## Sc2NbO5 (Cmcm)
r²SCAN results
V/N: 13.2 A^3/atom

## TlWO3 (I41/a)
r2SCAN+U results
ρ_calc: 9.78 g/cm³
energy above the convex hull of competing phases: 41 meV/atom
density of states at the Fermi level: 0.18 per eV per atom

## ZnMoN2 (R3m)
HSE06 results
calculated band gap: 1.13 eV

## Ca2SiO4 (P212121)
r²SCAN results
ρ_calc: 3.26 g/cm³
energy above the convex hull of competing phases: 32 meV/atom
cohesion energy: 6.18 eV/atom
measured: Ca2SiO4 (belite): density = 3.28 g/cm³

## VSbO4 (I41md)
r2SCANh results
magnetic moment: 0.33 μB/atom

## Ca2SbN3 (C2/m)
r²SCAN results
V/N: 13.4 A^3/atom

## MgGeO3 (C2/m)
r²SCAN results
G: 95 GPa
elastic modulus: 237 GPa

## Pa3C4(310) (I-43d)
r²SCAN results
surface energy σ: 0.86 J m-2

## NiAl2O5 (P-1)
r2SCAN+U results
formation energy per atom: -2.35 eV/atom

## SnIrTeSe6 (P-31c)
r2SCAN+rVV10 results
maximum on-site magnetic moment: 0.17 μ_B
saturation magnetisation μ_0M_s: 0.00 T
absolute DOS spin polarization at EF: 0.00 %
energy by which FM order is favored over the best competing order: -7 meV per magnetic atom

## LiNd2RuO6 (P21/c)
r²SCAN results
bulk modulus B0: 122 GPa

## InSn2As(011) (Pmmn)
r2SCAN+rVV10 results
vacuum work function: 4.27 eV